First-principles data

We ran DFT-PBEsol on Al2 Eu1 Ni1 Zn1 [I4mm, no. 107] and found that its formation energy is -0.42 eV/atom.
When vacancy-ordered double perovskite Cs2SnBr6 is calculated with SCAN, the theoretical smallest direct gap is 1.722 eV.